Calculated properties

| formula | symmetry | system | method | remark | calculated E$_g$ [eV] | measured |
|---|---|---|---|---|---|---|
| GaAlPSb | No. 25 | - | HSE06@PBE | doubtful: the step to a band edge, which was taken from another method's bands, may not hold here | 0.78 | - |
| SnSi$_2$O$_6$ | No. 5 | - | HSE06@PBE | - | 5.22 | - |
| NaBiO2 | C2/c | +1.5% uniaxial strain along [001] | HSE06@PBE | - | 1.91 | - |
| Ge$_3$Si$_7$ | No. 8 | - | PBE | - | 0.52 | Si0.70Ge0.30 (alloy, amorphous): optical gap 1.5 eV (film, hydrogenated amorphous alloy) |
| MgPbBi2 | P4/mmm | - | optB86b-vdW | - | 0.00 | - |
| Sr$_2$CuO$_2$I$_2$ | - | nanosheet | PBEsol | - | 0.00 | - |
| CsNC | No. 38 | - | PBEsol | - | 3.99 | - |
| BaSr$_2$Sn$_3$O$_6$ (barium strontium tin oxide) | No. 5 | (001) biaxial strain, ε = -3.6% | SCAN | - | 0.41 | - |
| MgHg7S6Se2 | P3m1 | - | LDA | - | 0.00 | - |
| LiReO$_4$ (lithium rhenium oxide) | No. 227 | - | RPBE | - | 4.11 | - |
| cubic SrTiO3 | Pm-3m | - | GW (G0W0@PBEsol) | - | 3.34 | band gap 3.2 eV (298 K) |
| Cd4SeSTe2 | Pm | +2.4% biaxial strain in the (001) plane, other dimensions held | HSE06 | - | 0.54 | - |